DFT results

crystal  space group  method  remark  result
LaCu₂Si₂  I4/mmm, no. 139  r2SCAN meta-GGA  not checked against measurements  a-axis Drude plasma energy squared 24.7 eV²; square of the intraband plasma energy along the c axis 26.0 eV²
LiRh3  Imm2  RPBE  not checked against measurements  a-axis Drude plasma energy squared 56.3 eV²; (ħω_p,b)² 21.8 eV²; square of the intraband plasma energy along the c axis 33.5 eV²
MoPt2-type WPt₂  -  DFT (PBEsol)  not checked against measurements  a-axis Drude plasma energy squared 68.2 eV²; (ħω_p,b)² 25.8 eV²; square of the intraband plasma energy along the c axis 16.1 eV²